Q: What does rev-vdW-DF2 give for Mg₃ZnGe₂O₈ (P3̄m1)?
A: The V/N is 11.3 Å³/atom.

Q: What does HISS give for YNiHgGe₂ (I4̄m2) (biaxial ε∥ = +2.25%, (001) plane)?
A: The V/N is 18.8 Å³/atom.